DFT results

[r2SCAN+rVV10] In4SbAs3 (P-43m): T_vis (daylight, 10 nm thick film) = 36 %, plasmonic quality factor −ε1/ε2 at 633 nm = 0.00, reflectance at 633 nm = 41 %, reflectance difference between polarizations at 633 nm = 0 points, a* − b* = -1.2
[r2SCAN meta-GGA] V3Ti2C4 (C2/m): T_vis (daylight, 10 nm thick film) = 25 %, reflectance at 633 nm = 53 %, a* − b* = -2.7
[r2SCAN+rVV10] BaBi3O6 (R-3): T_vis (daylight, 10 nm thick film) = 81 %, plasmonic quality factor −ε1/ε2 at 633 nm = 0.00, reflectance at 633 nm = 17 %, reflectance difference between polarizations at 633 nm = 1 points
[r2SCAN+rVV10] SnGe3 (P-4m2): T_vis (daylight, 10 nm thick film) = 29 %, plasmonic quality factor −ε1/ε2 at 1550 nm = 0.00, reflectance at 1550 nm = 41 %, reflectance difference between polarizations at 1550 nm = 0 points
[r2SCAN meta-GGA] B20 CoSi: T_vis (daylight, 10 nm thick film) = 28 %, plasmonic quality factor −ε1/ε2 at 250 nm = 0.00, reflectance at 250 nm = 39 %, reflectance difference between polarizations at 250 nm = 0 points
[r2SCAN meta-GGA] CaUPt2Ge2 (Imm2): T_vis (daylight, 10 nm thick film) = 23 %, plasmonic quality factor −ε1/ε2 at 633 nm = 0.00, reflectance at 633 nm = 54 %, reflectance difference between polarizations at 633 nm = 5 points, a* − b* = -4.6
[r2SCAN+rVV10] Sb8S3 (R-3m): T_vis (daylight, 10 nm thick film) = 12 %, plasmonic quality factor −ε1/ε2 at 633 nm = 0.00, reflectance at 633 nm = 57 %, reflectance difference between polarizations at 633 nm = 6 points, mean imaginary relative permittivity ε″ due to interband transitions in the 800–2500 nm range = 20.7, average C_abs/V of a small sphere in water (λ = 700–1350 nm) = 2.6 μm² per μm³
[r2SCAN meta-GGA] Al5Cu5Pr2 (Pmmm): T_vis (daylight, 10 nm thick film) = 20.3 %, reflectance at 555 nm = 53 %, reflectance difference between polarizations at 555 nm = 8 points
[r2SCAN meta-GGA] pyrochlore V2Er2O7: T_vis (daylight, 10 nm thick film) = 78 %, plasmonic quality factor −ε1/ε2 at 633 nm = 0.00, reflectance at 633 nm = 21 %, reflectance difference between polarizations at 633 nm = 0 points, mean imaginary relative permittivity ε″ due to interband transitions in the 800–2500 nm range = 2.2, average C_abs/V of a small sphere in water (λ = 700–1350 nm) = 1.5 μm² per μm³